Simulation summary

## surface reaction H2O_ads → OH_ads + H_ads on Ru(0001) with 5.9 × 10¹⁴ cm⁻² of preadsorbed C2H5, in-plane cell area 1.02 nm²
harmonic transition-state theory on optB88-vdW//rev-vdW-DF2 results
remark: the same calculation in rev-vdW-DF2 missed its lab check on clean surfaces' barriers
log10(k1/s⁻¹), forward step, T = 200 °C: 5.1
log10(k1/s⁻¹), forward step, T = 300 °C: 6.1
log10(k1/s⁻¹), forward step, T = 400 °C: 6.8
log10(k_rev/s⁻¹) at 300 °C, per site at unit coverages: 4.4
log10(reaction probability per collision from the gas) at 300 °C, site blocking by the layer ignored: -6.0